Simulation summary

polar orthorhombic (Pca21) ZrO₂ with Gd on 3.12% of the cation sites and Nb on 3.12% of the cation sites, cell and ions relaxed to zero stress, single Zr₃₀GdNbO₆₄ SQS cell, single-domain state, 1 along the long axis, 3 along P measured from the fluorite phase | LDA (remark: not checked against measurements) | 33 component of the piezoelectric stress tensor e -1.83 C m⁻² | 31 component of the piezoelectric stress tensor e -1.32 C m⁻² | 32 component of the piezoelectric stress tensor e -1.74 C m⁻² | 15 component of the piezoelectric stress tensor e -0.19 C m⁻² | 24 component of the piezoelectric stress tensor e 0.81 C m⁻²
wurtzite Al0.75Sc0.25N with Ga on 16.7% of the cation sites, (0001) film at -3% biaxial strain, one quasi-random Al28Sc12Ga8N48 cell, single domain | LDA (remark: not checked against measurements) | 33 component of the piezoelectric stress tensor e 1.30 C m⁻² | 31 component of the piezoelectric stress tensor e -0.80 C m⁻² | 15 component of the piezoelectric stress tensor e -0.53 C m⁻² | e31,f -1.36 C m⁻²
polar orthorhombic (Pca21) ZrO2 with Sc on 3.12% of the cation sites and Cl on 1.56% of the anion sites, stress-free, one quasi-random Zr31ScO63Cl cell, single domain, axis 1 the long one and 3 along the polarization as counted from fluorite | PBEsol (remark: not checked against measurements) | 33 component of the piezoelectric stress tensor e -1.64 C m⁻² | 31 component of the piezoelectric stress tensor e -1.67 C m⁻² | 32 component of the piezoelectric stress tensor e -1.86 C m⁻² | 15 component of the piezoelectric stress tensor e -0.30 C m⁻² | 24 component of the piezoelectric stress tensor e 0.75 C m⁻²
wurtzite AlN co-doped with Ca (16.7% of cation sites) and Si (16.7% of cation sites), (0001) film, equibiaxial strain 0%, one SQS realization (Al₃₂Ca₈Si₈N₄₈), single polarization domain | PBEsol (remark: not checked against measurements) | 33 component of the piezoelectric stress tensor e 1.19 C m⁻² | 31 component of the piezoelectric stress tensor e -0.60 C m⁻² | 15 component of the piezoelectric stress tensor e -0.38 C m⁻² | e31,f -1.04 C m⁻²
Hf₀.₅Zr₀.₅O₂ in space group Pca2₁ (No. 29), (001) film with εxx = εyy = -1% in the film plane, one quasirandom Hf₁₆Zr₁₆O₆₄ supercell, monodomain, index 1 for the long axis, index 3 for the polarization direction relative to fluorite | PBEsol (remark: not checked against measurements) | 33 component of the piezoelectric stress tensor e -1.14 C m⁻² | 31 component of the piezoelectric stress tensor e -1.15 C m⁻² | 32 component of the piezoelectric stress tensor e -1.57 C m⁻² | 15 component of the piezoelectric stress tensor e -0.13 C m⁻² | 24 component of the piezoelectric stress tensor e 0.80 C m⁻²
polar orthorhombic (Pca21) ZrO2 with Gd on 6.25% of the cation sites and compensating vacancies on 1.56% of the O sites, stress-free, one quasi-random Zr30Gd2O63 cell, single domain, axis 1 the long one and 3 along the polarization as counted from fluorite | HSE06 (remark: not checked against measurements) | 33 component of the piezoelectric stress tensor e -0.86 C m⁻² | 31 component of the piezoelectric stress tensor e -1.10 C m⁻² | 32 component of the piezoelectric stress tensor e -1.47 C m⁻² | 15 component of the piezoelectric stress tensor e -0.10 C m⁻² | 24 component of the piezoelectric stress tensor e 0.76 C m⁻²
Mg-doped polar orthorhombic HfO₂ (Pca2₁) with Mg on 6.25% of cation sites and charge-compensating vacancies on 3.12% of O sites, (001) film with εxx = εyy = +2% in the film plane, one quasirandom Hf₃₀Mg₂O₆₂ supercell, monodomain, index 1 for the long axis, index 3 for the polarization direction relative to fluorite | PBEsol (remark: not checked against measurements) | 33 component of the piezoelectric stress tensor e -1.38 C m⁻² | 31 component of the piezoelectric stress tensor e -2.01 C m⁻² | 32 component of the piezoelectric stress tensor e -1.33 C m⁻² | 15 component of the piezoelectric stress tensor e -0.32 C m⁻² | 24 component of the piezoelectric stress tensor e 0.48 C m⁻²
wurtzite-type AlN with gadolinium substituted on 8.33% of the cation sites, (0001) film, equibiaxial strain -2%, one SQS realization (Al₄₄Gd₄N₄₈), single polarization domain | r2SCAN+rVV10 (remark: not checked against measurements) | 33 component of the piezoelectric stress tensor e 1.23 C m⁻² | 31 component of the piezoelectric stress tensor e -0.72 C m⁻² | 15 component of the piezoelectric stress tensor e -0.51 C m⁻² | e31,f -1.11 C m⁻²
wurtzite AlN with Lu on 16.7% of the cation sites, stress-free, one quasi-random Al40Lu8N48 cell, single domain | r2SCAN+rVV10 (remark: not checked against measurements) | 33 component of the piezoelectric stress tensor e 1.85 C m⁻² | 31 component of the piezoelectric stress tensor e -0.70 C m⁻² | 15 component of the piezoelectric stress tensor e -0.32 C m⁻² | e31,f -1.48 C m⁻²
polar orthorhombic (Pca21) Hf0.5Zr0.5O2 with Y on 6.25% of the cation sites and Ta on 6.25% of the cation sites, (001) film at 0% biaxial strain, one quasi-random Hf14Zr14Y2Ta2O64 cell, single domain, axis 1 the long one and 3 along the polarization as counted from fluorite | PBEsol (remark: not checked against measurements) | 33 component of the piezoelectric stress tensor e -1.45 C m⁻² | 31 component of the piezoelectric stress tensor e -1.61 C m⁻² | 32 component of the piezoelectric stress tensor e -1.55 C m⁻² | 15 component of the piezoelectric stress tensor e -0.24 C m⁻² | 24 component of the piezoelectric stress tensor e 0.75 C m⁻²
Sc-doped polar orthorhombic HfO₂ (Pca2₁) with Sc on 6.25% of cation sites and charge-compensating vacancies on 1.56% of O sites, (001) film with εxx = εyy = -3% in the film plane, one quasirandom Hf₃₀Sc₂O₆₃ supercell, monodomain, index 1 for the long axis, index 3 for the polarization direction relative to fluorite | r2SCAN+rVV10 (remark: not checked against measurements) | 33 component of the piezoelectric stress tensor e -0.38 C m⁻² | 31 component of the piezoelectric stress tensor e -0.50 C m⁻² | 32 component of the piezoelectric stress tensor e -1.53 C m⁻² | 15 component of the piezoelectric stress tensor e 0.06 C m⁻² | 24 component of the piezoelectric stress tensor e 0.82 C m⁻²
polar o-phase (Pca21) Hf₀.₅Zr₀.₅O₂ containing uncompensated O vacancies at a site concentration of 3.12%, (111) film with εxx = εyy = +2% in the film plane, one quasirandom Hf₁₆Zr₁₆O₆₂ supercell, monodomain, index 1 for the long axis, index 3 for the polarization direction relative to fluorite | r2SCAN (remark: not checked against measurements) | 33 component of the piezoelectric stress tensor e -1.70 C m⁻² | 31 component of the piezoelectric stress tensor e -2.59 C m⁻² | 32 component of the piezoelectric stress tensor e -1.83 C m⁻² | 15 component of the piezoelectric stress tensor e -0.44 C m⁻² | 24 component of the piezoelectric stress tensor e 0.67 C m⁻²
Y-doped polar orthorhombic HfO₂ (Pca2₁) with Y on 6.25% of cation sites and charge-compensating vacancies on 1.56% of O sites, (111) film with εxx = εyy = +2% in the film plane, one quasirandom Hf₃₀Y₂O₆₃ supercell, monodomain, index 1 for the long axis, index 3 for the polarization direction relative to fluorite | LDA (remark: not checked against measurements) | 33 component of the piezoelectric stress tensor e -1.24 C m⁻² | 31 component of the piezoelectric stress tensor e -1.58 C m⁻² | 32 component of the piezoelectric stress tensor e -1.44 C m⁻² | 15 component of the piezoelectric stress tensor e -0.21 C m⁻² | 24 component of the piezoelectric stress tensor e 0.74 C m⁻²
wurtzite Al₀.₆₇Sc₀.₃₃N co-doped with Ca (8.33% of cation sites) and Si (8.33% of cation sites), zero external stress, random alloy modelled by one Al₂₄Sc₁₆Si₄Ca₄N₄₈ SQS, no domain walls | HSE06 (remark: not checked against measurements) | 33 component of the piezoelectric stress tensor e 2.38 C m⁻² | 31 component of the piezoelectric stress tensor e -0.63 C m⁻² | 15 component of the piezoelectric stress tensor e -0.25 C m⁻² | e31,f -2.17 C m⁻²
wurtzite-type AlN with yttrium substituted on 33.3% of the cation sites, (0001) film, equibiaxial strain -1%, one SQS realization (Al₃₂Y₁₆N₄₈), single polarization domain | r2SCAN+rVV10 (remark: not checked against measurements) | 33 component of the piezoelectric stress tensor e 1.91 C m⁻² | 31 component of the piezoelectric stress tensor e -0.88 C m⁻² | 15 component of the piezoelectric stress tensor e -0.53 C m⁻² | e31,f -1.89 C m⁻²
wurtzite AlN co-doped with Ca (8.33% of cation sites) and Ta (4.17% of cation sites), zero external stress, random alloy modelled by one Al₄₂Ca₄Ta₂N₄₈ SQS, no domain walls | HSE06 (remark: not checked against measurements) | 33 component of the piezoelectric stress tensor e 1.69 C m⁻² | 31 component of the piezoelectric stress tensor e -0.58 C m⁻² | 15 component of the piezoelectric stress tensor e -0.33 C m⁻² | e31,f -1.25 C m⁻²
polar orthorhombic (Pca21) Hf0.5Zr0.5O2 with uncompensated vacancies on 1.56% of the O sites, (111) film at 0% biaxial strain, one quasi-random Hf16Zr16O63 cell, single domain, axis 1 the long one and 3 along the polarization as counted from fluorite | LDA (remark: not checked against measurements) | 33 component of the piezoelectric stress tensor e -1.79 C m⁻² | 31 component of the piezoelectric stress tensor e -1.17 C m⁻² | 32 component of the piezoelectric stress tensor e -1.50 C m⁻² | 15 component of the piezoelectric stress tensor e -0.15 C m⁻² | 24 component of the piezoelectric stress tensor e 0.74 C m⁻²
polar o-phase (Pca21) HfO₂ containing uncompensated O vacancies at a site concentration of 3.12%, film orientation: (111), biaxial strain: 0%, cell: Hf₃₂O₆₂, single domain, long axis: 1, polarization direction (fluorite reference): 3 | r2SCAN+rVV10 (remark: not checked against measurements) | 33 component of the piezoelectric stress tensor e -1.65 C m⁻² | 31 component of the piezoelectric stress tensor e -1.41 C m⁻² | 32 component of the piezoelectric stress tensor e -1.41 C m⁻² | 15 component of the piezoelectric stress tensor e -0.19 C m⁻² | 24 component of the piezoelectric stress tensor e 0.65 C m⁻²
wurtzite-type AlN with scandium substituted on 25% of the cation sites, zero external stress, random alloy modelled by one Al₃₆Sc₁₂N₄₈ SQS, no domain walls | LDA | 33 component of the piezoelectric stress tensor e 2.49 C m⁻² | 31 component of the piezoelectric stress tensor e -0.79 C m⁻² | 15 component of the piezoelectric stress tensor e -0.29 C m⁻² | e31,f -2.26 C m⁻²
polar orthorhombic (Pca21) ZrO2 with La on 3.12% of the cation sites, Y on 3.12% of the cation sites and compensating vacancies on 1.56% of the O sites, stress-free, one quasi-random Zr30LaYO63 cell, single domain, axis 1 the long one and 3 along the polarization as counted from fluorite | r2SCAN (remark: not checked against measurements) | 33 component of the piezoelectric stress tensor e -1.51 C m⁻² | 31 component of the piezoelectric stress tensor e -1.72 C m⁻² | 32 component of the piezoelectric stress tensor e -1.97 C m⁻² | 15 component of the piezoelectric stress tensor e -0.28 C m⁻² | 24 component of the piezoelectric stress tensor e 0.67 C m⁻²
wurtzite-type ZnO with beryllium substituted on 4.17% of the cation sites, zero external stress, random alloy modelled by one Zn₄₆Be₂O₄₈ SQS, no domain walls | r2SCAN+rVV10 (remark: not checked against measurements) | 33 component of the piezoelectric stress tensor e 1.31 C m⁻² | 31 component of the piezoelectric stress tensor e -0.66 C m⁻² | 15 component of the piezoelectric stress tensor e -0.52 C m⁻² | e31,f -1.33 C m⁻²
In-doped polar orthorhombic HfO₂ (Pca2₁) with In on 6.25% of cation sites and charge-compensating vacancies on 1.56% of O sites, (111) film with εxx = εyy = 0% in the film plane, one quasirandom Hf₃₀In₂O₆₃ supercell, monodomain, index 1 for the long axis, index 3 for the polarization direction relative to fluorite | PBEsol (remark: not checked against measurements) | 33 component of the piezoelectric stress tensor e -1.18 C m⁻² | 31 component of the piezoelectric stress tensor e -1.42 C m⁻² | 32 component of the piezoelectric stress tensor e -1.21 C m⁻² | 15 component of the piezoelectric stress tensor e -0.15 C m⁻² | 24 component of the piezoelectric stress tensor e 0.63 C m⁻²
Co-doped polar orthorhombic Hf₀.₅Zr₀.₅O₂ (Pca2₁) with Co on 6.25% of cation sites and charge-compensating vacancies on 3.12% of O sites, cell and ions relaxed to zero stress, single Hf₁₅Zr₁₅Co₂O₆₂ SQS cell, single-domain state, 1 along the long axis, 3 along P measured from the fluorite phase | r2SCAN (remark: not checked against measurements) | 33 component of the piezoelectric stress tensor e -0.79 C m⁻² | 31 component of the piezoelectric stress tensor e -0.99 C m⁻² | 32 component of the piezoelectric stress tensor e -1.20 C m⁻² | 15 component of the piezoelectric stress tensor e -0.02 C m⁻² | 24 component of the piezoelectric stress tensor e 0.61 C m⁻²
polar orthorhombic (Pca21) Hf0.5Zr0.5O2 with W on 6.25% of the cation sites and compensating vacancies on 3.12% of the cation sites, stress-free, one quasi-random Zr15Hf14W2O64 cell, single domain, axis 1 the long one and 3 along the polarization as counted from fluorite | r2SCAN+rVV10 (remark: not checked against measurements) | 33 component of the piezoelectric stress tensor e -1.71 C m⁻² | 31 component of the piezoelectric stress tensor e -2.35 C m⁻² | 32 component of the piezoelectric stress tensor e -1.76 C m⁻² | 15 component of the piezoelectric stress tensor e -0.34 C m⁻² | 24 component of the piezoelectric stress tensor e 0.55 C m⁻²
wurtzite AlN in which Si replaces 8.33% of the cations and C replaces 8.33% of the anions, zero external stress, random alloy modelled by one Al₄₄Si₄C₄N₄₄ SQS, no domain walls | PBEsol (remark: not checked against measurements) | 33 component of the piezoelectric stress tensor e 1.62 C m⁻² | 31 component of the piezoelectric stress tensor e -0.63 C m⁻² | 15 component of the piezoelectric stress tensor e -0.32 C m⁻² | e31,f -1.12 C m⁻²
Sr-doped polar orthorhombic HfO₂ (Pca2₁) with Sr on 6.25% of cation sites and charge-compensating vacancies on 3.12% of O sites, (111) film with εxx = εyy = +2% in the film plane, one quasirandom Hf₃₀Sr₂O₆₂ supercell, monodomain, index 1 for the long axis, index 3 for the polarization direction relative to fluorite | PBEsol (remark: not checked against measurements; the polar phase is strongly distorted) | 33 component of the piezoelectric stress tensor e -1.38 C m⁻² | 31 component of the piezoelectric stress tensor e -1.79 C m⁻² | 32 component of the piezoelectric stress tensor e -1.95 C m⁻² | 15 component of the piezoelectric stress tensor e -0.28 C m⁻² | 24 component of the piezoelectric stress tensor e 0.42 C m⁻²
wurtzite-type AlN with indium substituted on 33.3% of the cation sites, (0001) film, equibiaxial strain -3%, one SQS realization (Al₃₂In₁₆N₄₈), single polarization domain | r2SCAN (remark: not checked against measurements) | 33 component of the piezoelectric stress tensor e 0.81 C m⁻² | 31 component of the piezoelectric stress tensor e -0.76 C m⁻² | 15 component of the piezoelectric stress tensor e -0.57 C m⁻² | e31,f -0.99 C m⁻²
12.5% Ce-substituted polar orthorhombic ZrO₂ (Pca21) with layer-by-layer dopant filling of adjacent cation planes normal to b, σ = 0, Zr₂₈Ce₄O₆₄ simulation cell, monodomain, direction 1 = longest axis, direction 3 = +P defined from the fluorite structure | r2SCAN (remark: not checked against measurements) | 33 component of the piezoelectric stress tensor e -1.70 C m⁻² | 31 component of the piezoelectric stress tensor e -1.73 C m⁻² | 32 component of the piezoelectric stress tensor e -1.71 C m⁻² | 15 component of the piezoelectric stress tensor e -0.23 C m⁻² | 24 component of the piezoelectric stress tensor e 0.74 C m⁻²
wurtzite GaN with Zn on 16.7% of the cation sites and Ti on 16.7% of the cation sites, stress-free, one quasi-random Ga32Zn8Ti8N48 cell, single domain | r2SCAN (remark: not checked against measurements) | 33 component of the piezoelectric stress tensor e 0.89 C m⁻² | 31 component of the piezoelectric stress tensor e -0.38 C m⁻² | 15 component of the piezoelectric stress tensor e -0.20 C m⁻² | e31,f -0.69 C m⁻²
wurtzite-type Al₀.₇₅Sc₀.₂₅N containing 8.33 at.% substitutional phosphorus on an anion basis, zero external stress, random alloy modelled by one Al₃₆Sc₁₂P₄N₄₄ SQS, no domain walls | HSE06 (remark: not checked against measurements) | 33 component of the piezoelectric stress tensor e 2.20 C m⁻² | 31 component of the piezoelectric stress tensor e -0.60 C m⁻² | 15 component of the piezoelectric stress tensor e -0.21 C m⁻² | e31,f -1.59 C m⁻²
wurtzite-type BeO with zinc substituted on 16.7% of the cation sites, zero external stress, random alloy modelled by one Be₄₀Zn₈O₄₈ SQS, no domain walls | LDA (remark: not checked against measurements) | 33 component of the piezoelectric stress tensor e 0.61 C m⁻² | 31 component of the piezoelectric stress tensor e -0.35 C m⁻² | 15 component of the piezoelectric stress tensor e -0.19 C m⁻² | e31,f -0.52 C m⁻²
wurtzite-type AlN with scandium substituted on 33.3% of the cation sites, (0001) film, equibiaxial strain -1%, one SQS realization (Al₃₂Sc₁₆N₄₈), single polarization domain | LDA (remark: not checked against measurements) | 33 component of the piezoelectric stress tensor e 2.43 C m⁻² | 31 component of the piezoelectric stress tensor e -0.82 C m⁻² | 15 component of the piezoelectric stress tensor e -0.33 C m⁻² | e31,f -2.45 C m⁻²